Crystal & Space group & Case & Functional & Remark & Result \\
\hline
Sc3MgRh4 & Im-3m & - & r²SCAN & - & volume 16.0 Å³ per atom \\
rhombohedral CsPrS$_2$ & R$\bar{3}$m & - & r²SCAN & - & lattice thermal conductivity in its best direction at 300 K by the Boltzmann equation in r2SCAN 3.32 W/(m K) \\
LaCoN3 & P4bm & no spin & r²SCAN & - & calculated band gap 0.00 eV \\
MgTi3 & P63/mmc & - & GGA-PBEsol & - & bulk modulus 92 GPa \\
hexagonal BaZnPb & P6$_3$/mmc & - & vdW-DF3-opt2 & - & formation energy -0.45 eV per atom \\
monoclinic AsTeSe$_3$ (0 0 1) & P2$_1$/m & - & r2SCAN+rVV10 & - & surface energy 0.17 J/m² \\
rhombohedral InNbO$_3$ & R$\bar{3}$ & - & ensemble Monte Carlo (on r2SCAN's valleys corrected by HSE06) & with couplings borrowed from higher states & maximum drift velocity of electrons 0.53 10⁷ cm/s; field at which electrons reach 90% of their maximum velocity 1600 kV/cm; electron mobility along the field by Monte Carlo 8 cm²/(V s); mean energy of electrons at 300 kV/cm 0.048 eV; mean velocity of electrons over their first 50 nm at 300 kV/cm 0.20 10⁷ cm/s; drift velocity of electrons at 300 kV/cm 0.20 10⁷ cm/s \\
trigonal Sr$_9$Pb$_3$O$_2$ & P$\bar{3}$m1 & - & r²SCAN & - & formation energy -1.30 eV per atom \\